Simulation summary

formula  space group  functional  result
Ba3Te2S  Immm  r²SCAN+rVV10  electron m* (∥ b) 0.35 m₀; electron mass parallel to the a-axis 0.46 m₀; electron effective mass along [001] 0.53 m₀
Bi2Te3  Pnma  r²SCAN shifted to the HSE06 gap+SOC  computed offset of the absorption onset above the band gap 0.02 eV; photon energy at which the direct absorption coefficient reaches 10 μm⁻¹ 0.82 eV; direct-transition absorption coefficient α(589 nm) 72 per μm; limiting efficiency of a 0.5-micrometre-thick solar cell based on the direct absorption spectrum 11.5 %